Computed values

[r2SCAN] amorphous gallium-zinc oxide (2:1 Ga:Zn), Ga atom (bonded to 4 O and 1 H; to 4 O without the defect; 1.76 Å from the defect) at an O vacancy with one H 2.8 Å away (charge -1; as H on metal; the missing O was bonded to 2 Ga and 1 Zn; the metals nearest to the vacant site are Ga at 1.5 Å, Ga at 1.5 Å, Zn at 2.6 Å, Ga at 3.5 Å and Zn at 3.5 Å) (remark: not checked against measurements; a learned potential made the glass; metals trap two of the electrons; without the cell's charged background, about 0.2 eV higher per unit of positive charge; with the core hole its sign may differ): initial-state Ga 1s binding-energy shift (relative to its element's mean in the defect-free film) = -0.34 eV, initial-state Ga 1s binding-energy shift (relative to the same atom without the defect) = -0.55 eV
[r2SCAN] non-crystalline Ga₂O₃, Ga atom (neighbours O at 1.82, 1.85, 1.96 and 1.97 Å; nearest metal Ga at 3.14 Å; 3.32 Å from the defect) at an O vacancy (charge +2; the missing O was bonded to 3 Ga; nearest metals Ga at 1.6 Å, Ga at 2.5 Å, Ga at 2.7 Å, Ga at 3.2 Å and Ga at 3.3 Å) (remark: not checked against measurements; a learned potential made the glass; without the cell's charged background, about 0.2 eV higher per unit of positive charge; with the core hole its sign may differ): initial-state Ga 1s binding-energy shift (relative to its element's mean in the defect-free film) = 0.61 eV, initial-state Ga 1s binding-energy shift (relative to the same atom without the defect) = 0.70 eV
[r2SCAN] amorphous gallium-zinc oxide (5:1 Ga:Zn), Ga atom (bonded to 4 O; 3.74 Å from the defect) at interstitial H (charge +1; as a hydroxyl; nearest metals Ga at 2.4 Å, Ga at 2.5 Å, Ga at 2.9 Å, Ga at 3.1 Å and Zn at 3.3 Å) (remark: not checked against measurements; a learned potential made the glass; without the cell's charged background, about 0.2 eV higher per unit of positive charge; with the core hole its sign may differ): initial-state Ga 1s binding-energy shift (relative to its element's mean in the defect-free film) = 0.04 eV, initial-state Ga 1s binding-energy shift (relative to the same atom without the defect) = -0.01 eV
[r2SCAN] amorphous gallium-zinc oxide (1:5 Ga:Zn), Ga atom (bonded to 4 O; 3.62 Å from the defect) at an O vacancy (charge +2; the missing O was bonded to 2 Ga and 1 Zn; nearest metals Ga at 1.9 Å, Zn at 2.2 Å, Zn at 3.3 Å, Zn at 3.5 Å and Zn at 3.5 Å) (remark: not checked against measurements; a learned potential made the glass; includes a lasting rearrangement of the glass; without the cell's charged background, about 0.2 eV higher per unit of positive charge; with the core hole its sign may differ): initial-state Ga 1s binding-energy shift (relative to its element's mean in the defect-free film) = -0.10 eV, initial-state Ga 1s binding-energy shift (relative to the same atom without the defect) = -0.10 eV
[r2SCAN] amorphous indium-gallium oxide (1:2 In:Ga), Ga atom (bonded to 5 O; to 4 O without the defect; 3.73 Å from the defect) at an O vacancy (charge +2; the missing O was bonded to 3 Ga; nearest metals Ga at 2.0 Å, Ga at 2.1 Å, Ga at 2.2 Å, In at 3.2 Å and Ga at 3.7 Å) (remark: not checked against measurements; a learned potential made the glass; includes a lasting rearrangement of the glass; without the cell's charged background, about 0.2 eV higher per unit of positive charge; with the core hole its sign may differ): initial-state Ga 1s binding-energy shift (relative to its element's mean in the defect-free film) = 0.54 eV, initial-state Ga 1s binding-energy shift (relative to the same atom without the defect) = 0.03 eV
[r2SCAN] amorphous 1:3:6 indium-gallium-zinc oxide, Ga atom (bonded to 4 O; 2.76 Å from the defect) at an O vacancy (charge +2; the missing O was bonded to 1 Ga and 3 Zn; nearest metals Zn at 2.3 Å, Zn at 2.5 Å, Zn at 2.6 Å, Ga at 2.8 Å and Zn at 3.2 Å) (remark: not checked against measurements; a learned potential made the glass; includes a lasting rearrangement of the glass; without the cell's charged background, about 0.2 eV higher per unit of positive charge; with the core hole its sign may differ): initial-state Ga 1s binding-energy shift (relative to its element's mean in the defect-free film) = -0.14 eV, initial-state Ga 1s binding-energy shift (relative to the same atom without the defect) = 0.14 eV
[r2SCAN] amorphous gallium-zinc oxide (1:2 Ga:Zn), Ga atom (bonded to 4 O; 3.32 Å from the defect) at an O vacancy holding one H (charge +1; as H on metal; the missing O was bonded to 1 Ga and 2 Zn; nearest metals Ga at 1.7 Å, Zn at 1.9 Å, Zn at 3.3 Å, Zn at 3.3 Å and Ga at 3.3 Å) (remark: not checked against measurements; a learned potential made the glass; without the cell's charged background, about 0.2 eV higher per unit of positive charge; with the core hole its sign may differ): initial-state Ga 1s binding-energy shift (relative to its element's mean in the defect-free film) = 0.44 eV, initial-state Ga 1s binding-energy shift (relative to the same atom without the defect) = -0.03 eV
[r2SCAN] amorphous 2:3:1 indium-gallium-zinc oxide, Ga atom (bonded to 4 O; 2.83 Å from the defect) at an O vacancy (charge +2; the missing O was bonded to 2 In and 1 Ga; nearest metals In at 1.7 Å, Ga at 2.1 Å, In at 2.5 Å, Ga at 2.8 Å and Zn at 3.0 Å) (remark: not checked against measurements; a learned potential made the glass; includes a lasting rearrangement of the glass; without the cell's charged background, about 0.2 eV higher per unit of positive charge; with the core hole its sign may differ): initial-state Ga 1s binding-energy shift (relative to its element's mean in the defect-free film) = 0.05 eV, initial-state Ga 1s binding-energy shift (relative to the same atom without the defect) = 0.11 eV
[r2SCAN] amorphous gallium-zinc oxide (1:1 Ga:Zn), Ga atom (with a share of the trapped electrons; neighbours O at 1.91, 1.91 and 1.94 Å; nearest metal Ga at 2.49 Å; 1.78 Å from the defect) at an O vacancy holding one H (charge -1; as H on metal; the missing O was bonded to 2 Ga and 1 Zn; nearest metals Ga at 1.2 Å, Ga at 1.8 Å, Zn at 2.1 Å, Ga at 3.4 Å and Ga at 3.7 Å) (remark: not checked against measurements; a learned potential made the glass; metals trap two of the electrons; without the cell's charged background, about 0.2 eV higher per unit of positive charge; with the core hole its sign may differ): initial-state Ga 1s binding-energy shift (relative to its element's mean in the defect-free film) = 0.11 eV, initial-state Ga 1s binding-energy shift (relative to the same atom without the defect) = -0.10 eV
[r2SCAN] amorphous indium-gallium oxide (1:5 In:Ga), Ga atom (bonded to 4 O; 3.21 Å from the defect) at interstitial H (charge -1; as H on metal; nearest metals Ga at 1.6 Å, Ga at 1.7 Å, Ga at 2.7 Å, Ga at 3.1 Å and Ga at 3.1 Å) (remark: not checked against measurements; a learned potential made the glass; usually not the lowest form at this charge; without the cell's charged background, about 0.2 eV higher per unit of positive charge; with the core hole its sign may differ): initial-state Ga 1s binding-energy shift (relative to its element's mean in the defect-free film) = -0.37 eV, initial-state Ga 1s binding-energy shift (relative to the same atom without the defect) = -0.15 eV
[r2SCAN] amorphous In-Ga-Zn oxide (In:Ga:Zn = 3:1:2), Ga atom (bonded to 4 O; 3.43 Å from the defect) at an O vacancy holding one H (charge -1; as H on metal; the missing O was bonded to 1 In and 2 Zn; nearest metals Zn at 1.8 Å, Zn at 2.0 Å, In at 2.1 Å, In at 3.3 Å and Ga at 3.4 Å) (remark: not checked against measurements; a learned potential made the glass; it may ionize in a larger cell; metals trap two of the electrons, and in HSE06 such forms are almost never as stable as charge +1; without the cell's charged background, about 0.2 eV higher per unit of positive charge; with the core hole its sign may differ): initial-state Ga 1s binding-energy shift (relative to its element's mean in the defect-free film) = 0.24 eV, initial-state Ga 1s binding-energy shift (relative to the same atom without the defect) = -0.04 eV
[r2SCAN] amorphous In-Ga-Zn oxide (In:Ga:Zn = 2:1:2), Ga atom (bonded to 5 O; 3.69 Å from the defect) at interstitial H (charge +1; as a hydroxyl; nearest metals Ga at 2.4 Å, Zn at 2.4 Å, Ga at 2.9 Å, Zn at 3.0 Å and In at 3.3 Å) (remark: not checked against measurements; a learned potential made the glass; without the cell's charged background, about 0.2 eV higher per unit of positive charge; with the core hole its sign may differ): initial-state Ga 1s binding-energy shift (relative to its element's mean in the defect-free film) = 0.17 eV, initial-state Ga 1s binding-energy shift (relative to the same atom without the defect) = 0.04 eV
[r2SCAN] amorphous In-Ga-Zn oxide (In:Ga:Zn = 1:4:1), Ga atom (with a share of the trapped electrons; neighbours O at 1.85, 1.89 and 1.91 Å; nearest metal Ga at 2.60 Å; 1.71 Å from the defect) at an O vacancy (charge 0; the missing O was bonded to 3 Ga; nearest metals Ga at 1.4 Å, Ga at 1.7 Å, Ga at 2.4 Å, Ga at 3.5 Å and In at 3.6 Å) (remark: not checked against measurements; a learned potential made the glass; with the core hole its sign may differ): initial-state Ga 1s binding-energy shift (relative to its element's mean in the defect-free film) = -0.04 eV, initial-state Ga 1s binding-energy shift (relative to the same atom without the defect) = -0.04 eV
[r2SCAN] amorphous indium-gallium oxide (2:1 In:Ga), Ga atom (bonded to 5 O; 3.49 Å from the defect) at interstitial H (charge -1; as a hydroxyl; nearest metals In at 2.6 Å, In at 2.8 Å, In at 2.8 Å, In at 2.8 Å and Ga at 2.8 Å) (remark: not checked against measurements; a learned potential made the glass; metals trap two of the electrons, and in HSE06 such forms are almost never as stable as charge +1; includes a lasting rearrangement of the glass; without the cell's charged background, about 0.2 eV higher per unit of positive charge; with the core hole its sign may differ): initial-state Ga 1s binding-energy shift (relative to its element's mean in the defect-free film) = -0.18 eV, initial-state Ga 1s binding-energy shift (relative to the same atom without the defect) = -0.08 eV
[r2SCAN] amorphous InGaZnO4 of low density (5.53 g/cm³), Ga atom (bonded to 5 O; 2.86 Å from the defect) at interstitial H (charge +1; as a hydroxyl; nearest metals Ga at 2.3 Å, Zn at 2.4 Å, Zn at 2.5 Å, Zn at 2.5 Å and Ga at 2.9 Å) (remark: not checked against measurements; a learned potential made the glass; without the cell's charged background, about 0.2 eV higher per unit of positive charge; with the core hole its sign may differ): initial-state Ga 1s binding-energy shift (relative to its element's mean in the defect-free film) = 0.00 eV, initial-state Ga 1s binding-energy shift (relative to the same atom without the defect) = -0.15 eV
[r2SCAN] amorphous indium-gallium oxide (1:1 In:Ga), Ga atom (bonded to 5 O; to 4 O without the defect; 3.93 Å from the defect) at an O vacancy holding one H (charge -1; as H on metal; the missing O was bonded to 1 In and 2 Ga; nearest metals Ga at 2.0 Å, Ga at 2.2 Å, In at 2.3 Å, In at 2.8 Å and In at 3.5 Å) (remark: not checked against measurements; a learned potential made the glass; metals trap two of the electrons, and in HSE06 such forms are almost never as stable as charge +1; includes a lasting rearrangement of the glass; without the cell's charged background, about 0.2 eV higher per unit of positive charge; with the core hole its sign may differ): initial-state Ga 1s binding-energy shift (relative to its element's mean in the defect-free film) = 0.35 eV, initial-state Ga 1s binding-energy shift (relative to the same atom without the defect) = 0.22 eV
[r2SCAN] amorphous 10:1:1 indium-gallium-zinc oxide, Ga atom (neighbours O at 1.80, 1.82, 1.87 and 1.87 Å; nearest metal Zn at 3.03 Å), defect-free, quenched sample 6 (remark: not checked against measurements; a learned potential made the glass): initial-state Ga 1s binding-energy shift (relative to its element's mean in the defect-free film) = -0.28 eV
[r2SCAN] amorphous 3:1:1 indium-gallium-zinc oxide, Ga atom (bonded to 4 O; 3.25 Å from the defect) at an O vacancy with one H 2.2 Å away (charge -1; as H on metal; the missing O was bonded to 2 In and 1 Zn; the metals nearest to the vacant site are In at 1.6 Å, Zn at 1.7 Å, In at 2.4 Å, Ga at 3.3 Å and In at 3.5 Å) (remark: not checked against measurements; a learned potential made the glass; it may ionize in a larger cell; metals trap two of the electrons, and in HSE06 such forms are almost never as stable as charge +1; without the cell's charged background, about 0.2 eV higher per unit of positive charge; with the core hole its sign may differ): initial-state Ga 1s binding-energy shift (relative to its element's mean in the defect-free film) = -0.07 eV, initial-state Ga 1s binding-energy shift (relative to the same atom without the defect) = -0.03 eV
[r2SCAN] amorphous 2:1:3 indium-gallium-zinc oxide, Ga atom (bonded to 4 O; 2.93 Å from the defect) at an O vacancy holding one H (charge +1; as H on metal; the missing O was bonded to 1 Ga and 3 Zn; nearest metals Zn at 1.8 Å, Zn at 2.0 Å, Zn at 2.3 Å, Ga at 2.9 Å and Zn at 3.4 Å) (remark: not checked against measurements; a learned potential made the glass; without the cell's charged background, about 0.2 eV higher per unit of positive charge; with the core hole its sign may differ): initial-state Ga 1s binding-energy shift (relative to its element's mean in the defect-free film) = -0.02 eV, initial-state Ga 1s binding-energy shift (relative to the same atom without the defect) = 0.17 eV
[r2SCAN] amorphous 3:2:1 indium-gallium-zinc oxide, Ga atom (bonded to 4 O; 3.51 Å from the defect) at an O vacancy holding one H (charge +1; as H on metal; the missing O was bonded to 1 In, 2 Ga and 1 Zn; nearest metals Ga at 1.9 Å, In at 2.4 Å, Zn at 2.5 Å, Ga at 2.6 Å and Ga at 3.5 Å) (remark: not checked against measurements; a learned potential made the glass; without the cell's charged background, about 0.2 eV higher per unit of positive charge; with the core hole its sign may differ): initial-state Ga 1s binding-energy shift (relative to its element's mean in the defect-free film) = 0.33 eV, initial-state Ga 1s binding-energy shift (relative to the same atom without the defect) = 0.20 eV
[r2SCAN] amorphous 5:1:3 indium-gallium-zinc oxide, Ga atom (bonded to 5 O; 3.53 Å from the defect) at an O vacancy holding one H (charge +1; as H on metal; the missing O was bonded to 2 In and 2 Zn; nearest metals In at 1.9 Å, Zn at 2.0 Å, Zn at 2.4 Å, In at 2.6 Å and Ga at 3.5 Å) (remark: not checked against measurements; a learned potential made the glass; without the cell's charged background, about 0.2 eV higher per unit of positive charge; with the core hole its sign may differ): initial-state Ga 1s binding-energy shift (relative to its element's mean in the defect-free film) = -0.03 eV, initial-state Ga 1s binding-energy shift (relative to the same atom without the defect) = 0.23 eV
[r2SCAN] amorphous indium-gallium oxide (3:1 In:Ga), Ga atom (bonded to 4 O; to 6 O without the defect; 2.98 Å from the defect) at interstitial H (charge -1; as H on metal; nearest metals In at 1.7 Å, In at 2.1 Å, In at 2.9 Å, Ga at 3.0 Å and In at 3.6 Å) (remark: not checked against measurements; a learned potential made the glass; usually not the lowest form at this charge; includes a lasting rearrangement of the glass; without the cell's charged background, about 0.2 eV higher per unit of positive charge; with the core hole its sign may differ): initial-state Ga 1s binding-energy shift (relative to its element's mean in the defect-free film) = 0.00 eV, initial-state Ga 1s binding-energy shift (relative to the same atom without the defect) = 0.29 eV
[r2SCAN] amorphous 5:1:6 indium-gallium-zinc oxide, Ga atom (bonded to 4 O; 2.63 Å from the defect) at interstitial H (charge +1; as a hydroxyl; nearest metals Ga at 2.6 Å, In at 2.7 Å, In at 2.8 Å, In at 2.9 Å and Zn at 3.3 Å) (remark: not checked against measurements; a learned potential made the glass; without the cell's charged background, about 0.2 eV higher per unit of positive charge; with the core hole its sign may differ): initial-state Ga 1s binding-energy shift (relative to its element's mean in the defect-free film) = 0.11 eV, initial-state Ga 1s binding-energy shift (relative to the same atom without the defect) = 0.12 eV
[r2SCAN] amorphous 4:1:1 indium-gallium-zinc oxide, Ga atom (bonded to 4 O; to 5 O without the defect; 2.95 Å from the defect) at an O vacancy with one H 4.2 Å away (charge -1; as H on metal; the missing O was bonded to 1 In and 2 Ga; the metals nearest to the vacant site are Zn at 1.7 Å, In at 1.8 Å, In at 2.3 Å, In at 2.4 Å and Ga at 3.5 Å) (remark: not checked against measurements; a learned potential made the glass; metals trap two of the electrons, and in HSE06 such forms are almost never as stable as charge +1; without the cell's charged background, about 0.2 eV higher per unit of positive charge; with the core hole its sign may differ): initial-state Ga 1s binding-energy shift (relative to its element's mean in the defect-free film) = 0.25 eV, initial-state Ga 1s binding-energy shift (relative to the same atom without the defect) = 0.13 eV